{"formula": "MgNaSbO4", "sg": "I-4", "case": "at 20 GPa", "xc": "HSE06", "min. optical phonon freq. at Γ (imag. as negative) [cm-1]": 181.2}
{"formula": "Cs2KWF6", "sg": "Fm-3m", "xc": "PET-MAD-S 1.6 (machine-learned potential)", "min. optical phonon freq. at Γ (imag. as negative) [cm-1]": -31.60}
{"formula": "Co2CsP2", "sg": "I4/mmm", "case": "+1.6% uniaxial strain along [001]", "xc": "PET-OMat-S (machine-learned potential)", "min. optical phonon freq. at Γ (imag. as negative) [cm-1]": 60.64}
{"formula": "AlGaBeSe4", "sg": "I-4", "case": "-0.8% biaxial strain in the (001) plane", "xc": "HSE06", "min. optical phonon freq. at Γ (imag. as negative) [cm-1]": 96.10}
{"formula": "Sr2Ca2Bi2S", "sg": "I4/mmm", "case": "-4.5% uniaxial strain along [001]", "xc": "PBEsol", "min. optical phonon freq. at Γ (imag. as negative) [cm-1]": 35.19}
{"formula": "Sn6Si3Ge", "sg": "R3m", "case": "+1% uniaxial strain along [11-20], other dimensions held", "xc": "MACE-MPA-0 (machine-learned potential)", "min. optical phonon freq. at Γ (imag. as negative) [cm-1]": 24.99}
{"formula": "SnSi5", "sg": "I-4m2", "xc": "PET-OMAD-S (machine-learned potential)", "min. optical phonon freq. at Γ (imag. as negative) [cm-1]": 75.36, "orientation-averaged phonon thermal conductivity at 300 K [W/(m·K)]": 30.05, "lattice thermal conductivity perpendicular to the c axis at 300 K [W/(m·K)]": 35.49, "isotropic average of the lattice thermal conductivity tensor at 300 K in the absence of isotopic disorder [W/(m·K)]": 32.04}
{"formula": "AlTlCl2F4", "sg": "C2/m", "xc": "r²SCAN", "min. optical phonon freq. at Γ (imag. as negative) [cm-1]": 86.99, "mean high-frequency relative permittivity": 2.994, "directionally averaged long-wavelength refractive index": 1.730}
{"formula": "GaCuTiSc", "sg": "P4mm", "xc": "PBEsol", "min. optical phonon freq. at Γ (imag. as negative) [cm-1]": 131.2}
{"formula": "Ga3BP4", "sg": "P-4m2", "case": "+1.5% biaxial strain in the (001) plane", "xc": "HSE06", "min. optical phonon freq. at Γ (imag. as negative) [cm-1]": 95.98}
{"formula": "PbRb4P2", "sg": "R-3m", "xc": "HSE06", "min. optical phonon freq. at Γ (imag. as negative) [cm-1]": -304.1}
{"formula": "dinickel boride", "sg": "I4/mcm", "case": "+1% biaxial strain in the (001) plane", "xc": "HSE03", "min. optical phonon freq. at Γ (imag. as negative) [cm-1]": 133.5}
{"formula": "AlCuPtNi", "sg": "Pmmm", "xc": "r²SCAN", "min. optical phonon freq. at Γ (imag. as negative) [cm-1]": 133.4}
{"formula": "CrSrF6", "sg": "P312", "xc": "PBEsol", "min. optical phonon freq. at Γ (imag. as negative) [cm-1]": 12.83}
{"formula": "Al2B3As3Sb2", "sg": "Imm2", "case": "at 16 GPa", "xc": "PBEsol", "min. optical phonon freq. at Γ (imag. as negative) [cm-1]": 13.75}
{"formula": "BiInO2", "sg": "P63/mmc", "case": "-1.2% biaxial strain in the (11-20) plane", "xc": "PBEsol", "min. optical phonon freq. at Γ (imag. as negative) [cm-1]": 31.61}
{"formula": "K2CuGaF6", "sg": "C2/m", "xc": "PBEsol", "min. optical phonon freq. at Γ (imag. as negative) [cm-1]": -37.26, "mean high-frequency relative permittivity": 2.085, "directionally averaged long-wavelength refractive index": 1.444}
{"formula": "Ga3B4P7", "sg": "I-4m2", "case": "at 1.5 GPa", "xc": "HSE06", "min. optical phonon freq. at Γ (imag. as negative) [cm-1]": 86.12}
{"formula": "Zn3Cd2Se5", "sg": "R3m", "xc": "PBEsol", "min. optical phonon freq. at Γ (imag. as negative) [cm-1]": 26.53}
{"formula": "AlGa2Sb2As", "sg": "Imm2", "xc": "PBEsol", "min. optical phonon freq. at Γ (imag. as negative) [cm-1]": 53.04, "orientation-averaged phonon thermal conductivity at 300 K [W/(m·K)]": 22.70, "isotropic average of the lattice thermal conductivity tensor at 300 K in the absence of isotopic disorder [W/(m·K)]": 23.06}
{"formula": "Mo3Ta3Ge2Si", "sg": "P-62m", "xc": "SevenNet-0 (machine-learned potential)", "min. optical phonon freq. at Γ (imag. as negative) [cm-1]": 51.50}
{"formula": "CsK2AsO4", "sg": "I-42m", "xc": "MACE-MPA-0 (machine-learned potential)", "min. optical phonon freq. at Γ (imag. as negative) [cm-1]": 41.22}
{"formula": "AgCuF6", "sg": "R-3", "xc": "r²SCAN", "remark": "doubtful", "min. optical phonon freq. at Γ (imag. as negative) [cm-1]": 132.6}
{"formula": "Sn5C3Si2", "sg": "Cm", "xc": "PET-MAD-S 1.6 (machine-learned potential)", "min. optical phonon freq. at Γ (imag. as negative) [cm-1]": 64.53}
{"formula": "SnCu4GeS6", "sg": "Cm", "case": "+3% biaxial strain in the (100) plane, other dimensions held", "xc": "PBEsol", "min. optical phonon freq. at Γ (imag. as negative) [cm-1]": 63.03}
{"formula": "Sn4GeS5", "sg": "R-3m", "xc": "PBEsol", "min. optical phonon freq. at Γ (imag. as negative) [cm-1]": -49.94}
{"formula": "Al6InN7", "sg": "R3m", "case": "+1% uniaxial strain along [0001]", "xc": "r²SCAN", "min. optical phonon freq. at Γ (imag. as negative) [cm-1]": 69.35, "mean high-frequency relative permittivity": 4.684, "directionally averaged long-wavelength refractive index": 2.164}
{"formula": "BiCe2O2", "sg": "I4/mmm", "xc": "PBEsol", "min. optical phonon freq. at Γ (imag. as negative) [cm-1]": 73.71}
{"formula": "Cs2Na2Mg4SbAs3", "sg": "I4mm", "case": "-3.6% biaxial strain in the (001) plane, other dimensions held", "xc": "r²SCAN", "min. optical phonon freq. at Γ (imag. as negative) [cm-1]": 55.24, "mean high-frequency relative permittivity": 6.318, "directionally averaged long-wavelength refractive index": 2.514}
{"formula": "Ti2S", "sg": "P63/mmc", "xc": "PBEsol", "min. optical phonon freq. at Γ (imag. as negative) [cm-1]": 110.6}
{"formula": "sulphur", "sg": "C2221", "xc": "PET-MAD-S 1.6+D3(BJ) (machine-learned potential)", "min. optical phonon freq. at Γ (imag. as negative) [cm-1]": 54.41}
{"formula": "HfTi4Mn", "sg": "C2/m", "case": "-3.6% biaxial strain in the (001) plane, other dimensions held", "xc": "r²SCAN", "min. optical phonon freq. at Γ (imag. as negative) [cm-1]": 117.0}